DFT results

| formula | space group | system | theory | remark | result |
|---|---|---|---|---|---|
| zinc-blende indium(III) phosphide | F-43m | nearest-neighbor v_{P}–Mg_{In} pair, charge +1, spin 1/2, about C3v symmetry, nucleus: P with 4 In at 2.52 to 2.59 Å, 2.52 Å from the atom with the most spin, mean of 3 alike | r2SCAN on HSE06 geometries | this charge is never the stable one; the isotropic part lacks core polarization | isotropic ³¹P hyperfine coupling a 20.5 MHz; axial ³¹P hyperfine coupling b (A∥ = a + 2b) 10.3 MHz |
| oxygen interstitial close to the amorphous HfO2/amorphous SiO2 interface | - | 6.0 Å deep in the amorphous HfO2 measured from interface #1, number of bonds: 2 to O for charge +2 e, 3 to Hf for charge -2 e | DFT-HSE06 | one site in one model; this method missed its lab check | transition level above valence band of amorphous SiO2 (+1/0) 2.15 eV; transition level below conduction band of amorphous SiO2 (+1/0) 5.32 eV |
| wurtzite-phase AlN in which arsenic occupies 2.08% of the anion positions | - | Al48N47As supercell, cell relaxed to zero stress, no domain walls | r2SCAN+rVV10 | not checked against measurements | elastic constant C11 395 GPa; elastic constant C12 138 GPa; elastic constant C13 105 GPa; elastic constant C33 372 GPa; elastic constant C44 118 GPa |
| a-InGaO (In:Ga = 2:1) | - | O atom (bonded to 3 Ga; 3.67 Å from the defect) at interstitial H (charge +1; as a hydroxyl; nearest metals In at 2.4 Å, In at 2.4 Å, In at 3.0 Å, Ga at 3.1 Å and Ga at 3.1 Å) | DFT-r2SCAN | such values missed their lab check; a learned potential made the glass | quadrupole coupling C_Q of ¹⁷O 4.92 MHz; field-gradient asymmetry η 0.12 |
| amorphous mixed oxide of indium, gallium and zinc in the atomic proportions 1:3:2 | - | Ga atom (bonded to 4 O at 1.83 to 1.89 Å) (the lower in coupling of 2 such), defect-free, melt-quenched sample 8 | LAK on r2SCAN geometries | such values missed their lab check; a learned potential made the glass | quadrupole coupling C_Q of ⁷¹Ga -7.7 MHz |
| amorphous mixed oxide of indium, gallium and zinc in the atomic proportions 2:3:1 | - | O atom (bonded to 2 In and 1 Ga; 3.28 Å from the defect) at interstitial H (charge -1; as a hydroxyl; nearest metals Ga at 2.3 Å, Ga at 2.3 Å, Ga at 2.7 Å, In at 2.8 Å and In at 2.9 Å) | HSE06 on r2SCAN geometries | such values missed their lab check; a learned potential made the glass; metals trap two of the electrons, and in HSE06 such forms are almost never as stable as charge +1 | quadrupole coupling C_Q of ¹⁷O 5.55 MHz |
| SiO2 on the (110) surface of Si0.75Ge0.25 constrained in plane to the silicon lattice | - | O atom (bonded to 2 Si at 1.60 to 1.67 Å with an angle of 140°; 3.3 Å from the defect's centre; 0.4 Å into the amorphous SiO2 from the interface) at a Si dangling bond (backed by three Si, a centre of the Pb family) (charge -1; 0.6 Å into the Si0.75Ge0.25 from the interface) in a stack | PBEsol ΔSCF on HSE06 geometries | atoms' shifts narrowly missed their lab check; one small model of the interface | core-level O 1s binding-energy shift (relative to the mean line inside the amorphous SiO2 without the defect) -1.45 eV; initial-state part of the O 1s shift (relative to the mean line inside the amorphous SiO2 without the defect) -0.42 eV; final-state (screening) part of the O 1s shift (relative to the mean line inside the amorphous SiO2 without the defect) -1.03 eV |
| an antiparallel bilayer of GaSe-type InS with its upper layer shifted 5/6 of the cell's long diagonal from AbbA AccA stacking | - | sites lettered from the bottom, anions in capitals, AbbA BaaB is at 1/3 | r2SCAN+rVV10 | not checked against measurements | energy relative to AbbA BaaB stacking 57.10 meV per unit cell; interlayer spacing between the facing atomic planes 3.447 Å |
| wurtzite Al0.75Sc0.25N with Ti on 8.33% of the cation sites and C on 8.33% of the anion sites | - | unstressed, one Al32Sc12Ti4C4N44 SQS, uniform polarity inversion across the flat-layer hexagonal state | r2SCAN+rVV10 | not checked against measurements | switching barrier 92.1 meV per formula unit; energy of the reversed state relative to the start, with the dopants left in place 29.7 meV per formula unit; spontaneous polarization (half the charge switched along c) 109.1 μC/cm² |
| amorphous SiO2 with a surface OH density of 4.1 nm⁻² | - | band of the bend of OH bonded to Si (the higher in wavenumber of 2 such; one mode per cell) at the reacting site after the step O-H* + SiMe3(OMe) → O-SiMe2(OMe)* + CH4, simulation cell of 1.5 nm² | DFT-PBEsol | such values missed their lab check in r2SCAN+rVV10; one small patch, and a learned potential made the glass; the product may have lower forms | harmonic wavenumber 1262 cm-1 |
| a-CaMgSi2O6 | - | reaction Si-O + HF → Si-F + H-O of one molecule with one Si-O bond, lowest-lying among such bonds considered | r2SCAN on r2SCAN+rVV10 geometries | barely checked against measurements; a learned potential made the glass; probably about 0.2 eV too low, to judge by coupled cluster on molecules; the search is unsure in glasses with a metal; the molecule may have easier ways to react; the attacked bond doesn't fully break | transition-state energy (relative to the free gas and the empty glass) -0.29 eV |
| β-Si3N4(0001) with 6.0 NH2 and 6.0 NH per nm² | - | reaction N-H* + SiH3(NsBu2) → N-SiH3* + HNsBu2 (first ligand exchange; NsBu2 = di-sec-butylamido), 1.50 nm² cell | r2SCAN+rVV10 | - | H-N distance at the transition state (a bond that the reaction forms) 1.22 Å; Si-N distance at the transition state (a bond that the reaction forms) 2.10 Å; N-H distance at the transition state (a bond that the reaction breaks) 1.38 Å; Si-N distance at the transition state (a bond that the reaction breaks) 1.87 Å; lower bound on the transition state's imaginary frequency 1107 cm-1 |